{"compound": "HfSi2N4", "space_group": "R3m", "method": "DFT-HSE06", "calculated smallest direct gap [eV]": 3.515}
{"compound": "Nb2NAsO", "space_group": "P2/m", "system": "at 4 GPa", "method": "DFT-PBEsol", "lattice constant a [Å]": 5.226, "lattice constant b [Å]": 2.858, "lattice constant c [Å]": 6.367, "density [g/cm³]": 5.520, "mean distance to the nearest neighbour [Å]": 2.165, "shortest distance from N to its first shell of neighbours [Å]": 2.033}
{"compound": "Bi3Sb2Te5", "space_group": "R-3m", "system": "at 1.5 GPa", "method": "DFT-PBE", "density of states within about 0.2 eV of the Fermi level [states/eV per atom]": 0.536}
{"compound": "Ni2InSb", "space_group": "Pmma", "method": "DFT-PBE", "formation energy [eV/atom]": -0.20}